First-principles data

Calculations on monoclinic CaErAgTe3 (space group #11) with r2SCAN+rVV10 shifted to the HSE06 gap (remark: 4f levels left out) yield a calculated absorption edge offset above Eg of 0.62 eV, a threshold energy for direct absorption of 10 per micrometer of 2.72 eV, a linear absorption coefficient (direct transitions, 589 nm) of 1.9 per μm and a photovoltaic efficiency limit of a 0.5 μm film from direct optical transitions of 18.3 %. With r2SCAN+rVV10 shifted to the HSE06 gap, we obtain for Tl2SrNb2O7 (space group C2/m) a calculated absorption edge offset above Eg of 1.58 eV, a threshold energy for direct absorption of 10 per micrometer of 4.21 eV, a linear absorption coefficient (direct transitions, 589 nm) of 0.00 per μm and a photovoltaic efficiency limit of a 0.5 μm film from direct optical transitions of 0.1 %. Calculations on triclinic Mn5Sb(PO4)6 (space group #1) with r2SCAN+U shifted to the HSE06 gap yield a calculated absorption edge offset above Eg of 0.10 eV, a threshold energy for direct absorption of 10 per micrometer of 3.19 eV, a linear absorption coefficient (direct transitions, 589 nm) of 0.00 per μm and a photovoltaic efficiency limit of a 0.5 μm film from direct optical transitions of 8.1 %. With r2SCAN shifted to the HSE06 gap, we obtain for orthorhombic CsPaPuO6 (space group #74) a calculated absorption edge offset above Eg of 0.21 eV, a threshold energy for direct absorption of 10 per micrometer of 3.23 eV, a linear absorption coefficient (direct transitions, 589 nm) of 0.00 per μm and a photovoltaic efficiency limit of a 0.5 μm film from direct optical transitions of 10.8 %. With r2SCAN+U shifted to the HSE06 gap, we obtain for tetragonal MnCrGeO6 (space group #102) a calculated absorption edge offset above Eg of 0.11 eV, a threshold energy for direct absorption of 10 per micrometer of 2.33 eV, a linear absorption coefficient (direct transitions, 589 nm) of 0.00 per μm and a photovoltaic efficiency limit of a 0.5 μm film from direct optical transitions of 15.8 %. With r2SCAN shifted to the HSE06 gap, we obtain for hexagonal WN2 (space group #181) a calculated absorption edge offset above Eg of 0.26 eV, a threshold energy for direct absorption of 10 per micrometer of 2.24 eV, a linear absorption coefficient (direct transitions, 589 nm) of 4.2 per μm and a photovoltaic efficiency limit of a 0.5 μm film from direct optical transitions of 21.4 %. With r2SCAN+U shifted to the HSE06 gap, we obtain for orthorhombic YU2O6 (space group #44) a calculated absorption edge offset above Eg of 0.14 eV, a threshold energy for direct absorption of 10 per micrometer of 1.87 eV, a linear absorption coefficient (direct transitions, 589 nm) of 9.8 per μm and a photovoltaic efficiency limit of a 0.5 μm film from direct optical transitions of 22.5 %. With r2SCAN shifted to the HSE06 gap, we obtain for orthorhombic Sr5TaN5 (space group #57) a calculated absorption edge offset above Eg of 0.47 eV, a threshold energy for direct absorption of 10 per micrometer of 3.18 eV, a linear absorption coefficient (direct transitions, 589 nm) of 0.00 per μm and a photovoltaic efficiency limit of a 0.5 μm film from direct optical transitions of 11.6 %. With r2SCAN+rVV10 shifted to the HSE06 gap, we obtain for monoclinic Cu2SnI4 (space group #12) a calculated absorption edge offset above Eg of 0.44 eV, a threshold energy for direct absorption of 10 per micrometer of 3.25 eV, a linear absorption coefficient (direct transitions, 589 nm) of 0.00 per μm and a photovoltaic efficiency limit of a 0.5 μm film from direct optical transitions of 4.7 %. With r2SCAN shifted to the HSE06 gap + spin-orbit coupling, we obtain for rhombohedral RbAtF2 (space group #166) a calculated absorption edge offset above Eg of 0.77 eV, a threshold energy for direct absorption of 10 per micrometer of 6.26 eV, a linear absorption coefficient (direct transitions, 589 nm) of 0.00 per μm and a photovoltaic efficiency limit of a 0.5 μm film from direct optical transitions of 7.1 %. With r2SCAN shifted to the HSE06 gap, we obtain for triclinic RbPd(SO4)2 (space group #2) a calculated absorption edge offset above Eg of 0.03 eV, a threshold energy for direct absorption of 10 per micrometer of 1.23 eV and a photovoltaic efficiency limit of a 0.5 μm film from direct optical transitions of 30.7 %. With r2SCAN shifted to the HSE06 gap, we obtain for orthorhombic Ag5SiO4 (space group #58) a calculated absorption edge offset above Eg of 0.54 eV, a threshold energy for direct absorption of 10 per micrometer of 2.40 eV, a linear absorption coefficient (direct transitions, 589 nm) of 2.1 per μm and a photovoltaic efficiency limit of a 0.5 μm film from direct optical transitions of 16.9 %. With r2SCAN+U+rVV10 shifted to the HSE06 gap, we obtain for monoclinic NaCaTiCl6 (space group #15) a calculated absorption edge offset above Eg of 0.17 eV, a threshold energy for direct absorption of 10 per micrometer of 4.55 eV, a linear absorption coefficient (direct transitions, 589 nm) of 0.00 per μm and a photovoltaic efficiency limit of a 0.5 μm film from direct optical transitions of 1.9 %. With r2SCAN+rVV10 shifted to the HSE06 gap, we obtain for rhombohedral As2Te2S (space group #166) a calculated absorption edge offset above Eg of 0.17 eV, a threshold energy for direct absorption of 10 per micrometer of 1.42 eV, a linear absorption coefficient (direct transitions, 589 nm) of 77 per μm and a photovoltaic efficiency limit of a 0.5 μm film from direct optical transitions of 27.5 %. Calculations on orthorhombic WOTe7Cl5 (space group #54) with r2SCAN+rVV10 shifted to the HSE06 gap yield a calculated absorption edge offset above Eg of 0.21 eV, a threshold energy for direct absorption of 10 per micrometer of 1.80 eV, a linear absorption coefficient (direct transitions, 589 nm) of 8.7 per μm and a photovoltaic efficiency limit of a 0.5 μm film from direct optical transitions of 26.2 %. With r2SCAN shifted to the HSE06 gap, we obtain for orthorhombic Rb2Zn5As4 (space group #63) a calculated absorption edge offset above Eg of 0.40 eV, a threshold energy for direct absorption of 10 per micrometer of 1.93 eV, a linear absorption coefficient (direct transitions, 589 nm) of 18 per μm and a photovoltaic efficiency limit of a 0.5 μm film from direct optical transitions of 21.2 %. Calculations on CsLiTiS3 (space group Cmcm) with r2SCAN shifted to the HSE06 gap yield a calculated absorption edge offset above Eg of 0.33 eV, a threshold energy for direct absorption of 10 per micrometer of 2.60 eV, a linear absorption coefficient (direct transitions, 589 nm) of 0.00 per μm and a photovoltaic efficiency limit of a 0.5 μm film from direct optical transitions of 12.9 %. With r2SCAN+rVV10 shifted to the HSE06 gap, we obtain for monoclinic Tl2UGeTe4 (space group #10) a calculated absorption edge offset above Eg of 0.59 eV, a threshold energy for direct absorption of 10 per micrometer of 2.00 eV, a linear absorption coefficient (direct transitions, 589 nm) of 22 per μm and a photovoltaic efficiency limit of a 0.5 μm film from direct optical transitions of 17.0 %. With r2SCAN shifted to the HSE06 gap, we obtain for monoclinic Na2UTiS4 (space group #10) a calculated absorption edge offset above Eg of 0.09 eV, a threshold energy for direct absorption of 10 per micrometer of 1.36 eV, a linear absorption coefficient (direct transitions, 589 nm) of 31 per μm and a photovoltaic efficiency limit of a 0.5 μm film from direct optical transitions of 30.0 %. With r2SCAN shifted to the HSE06 gap, we obtain for monoclinic Cu2NpSb2O4Se2 (space group #12) a calculated absorption edge offset above Eg of 0.26 eV, a threshold energy for direct absorption of 10 per micrometer of 2.61 eV, a linear absorption coefficient (direct transitions, 589 nm) of 5.5 per μm and a photovoltaic efficiency limit of a 0.5 μm film from direct optical transitions of 22.5 %. With r2SCAN+rVV10 shifted to the HSE06 gap, we obtain for PtSe2Br6 (space group P-1) a calculated absorption edge offset above Eg of 0.02 eV, a threshold energy for direct absorption of 10 per micrometer of 2.66 eV, a linear absorption coefficient (direct transitions, 589 nm) of 0.00 per μm and a photovoltaic efficiency limit of a 0.5 μm film from direct optical transitions of 13.3 %. With r2SCAN shifted to the HSE06 gap + spin-orbit coupling, we obtain for orthorhombic CsTl (space group #70) a calculated absorption edge offset above Eg of 0.05 eV, a threshold energy for direct absorption of 10 per micrometer of 0.83 eV, a linear absorption coefficient (direct transitions, 589 nm) of 51 per μm and a photovoltaic efficiency limit of a 0.5 μm film from direct optical transitions of 12.7 %. With r2SCAN shifted to the HSE06 gap, we obtain for monoclinic TaNbCo2Sn2 (space group #6) a calculated absorption edge offset above Eg of 0.43 eV, a threshold energy for direct absorption of 10 per micrometer of 2.12 eV, a linear absorption coefficient (direct transitions, 589 nm) of 9.1 per μm and a photovoltaic efficiency limit of a 0.5 μm film from direct optical transitions of 18.7 %. Calculations on orthorhombic Ba2GaTiTe5 (space group #36) with r2SCAN+rVV10 shifted to the HSE06 gap yield a calculated absorption edge offset above Eg of 0.06 eV, a threshold energy for direct absorption of 10 per micrometer of 1.91 eV, a linear absorption coefficient (direct transitions, 589 nm) of 13 per μm and a photovoltaic efficiency limit of a 0.5 μm film from direct optical transitions of 30.7 %.